Computed values

p(2×2)-O/Pt(111) (0.25 ML, fcc hollow), surface Pt atom (bonded to 9 Pt, and to Ru of the adsorbate; 1.2 Å below the adsorbate-free surface's top heavy atom; one of 2 alike) beside the adsorbed product of the step RuCp2 → Ru(C5H5)* + C5H5*, coverage 0.94 per nm² / r2SCAN+rVV10 (remark: the program warned about the relaxation's electronic state; the product may have lower forms) / min. Pt-Pt bond distance 2.73 Å / longest Pt–Pt bond length 2.91 Å / surface–adsorbate Pt–Ru bond length 2.66 Å